{"compound": "CuCo7", "space_group": "Fm-3m", "method": "EAM (force field)", "min. optical phonon freq. at Γ (imag. as negative) [cm-1]": 126.5}
{"compound": "GaPdRhCa2", "space_group": "Imm2", "method": "HISS", "min. optical phonon freq. at Γ (imag. as negative) [cm-1]": 104.0}
{"compound": "Sn2NaAgBr6", "space_group": "R3", "method": "PBEsol", "min. optical phonon freq. at Γ (imag. as negative) [cm-1]": 33.01, "mean clamped-ion dielectric constant": 5.292, "isotropically averaged refractive index n(λ → ∞)": 2.300}
{"compound": "RuRh2Pd", "space_group": "P4/mmm", "method": "MACE-MPA-0 (machine-learned potential)", "min. optical phonon freq. at Γ (imag. as negative) [cm-1]": 107.9}